DFT results

formula	system	method	remark	smallest-magnitude principal value of the ⁶⁹Ga hyperfine tensor [MHz]	⁶⁹Ga principal hyperfine coupling constant (second largest in magnitude) [MHz]	principal value of A(⁶⁹Ga) with the greatest magnitude [MHz]
wurtzite gallium nitride	complex formed by interstitial N and Ge on the Ga site, charge +1, spin 1/2, about C1 symmetry, nucleus: Ga with 4 N at 1.90 to 1.93 Å, 1.9 Å from the atom with the most spin	HSE06 hybrid DFT	the isotropic part lacks core polarization	-4.12	-5.76	21.4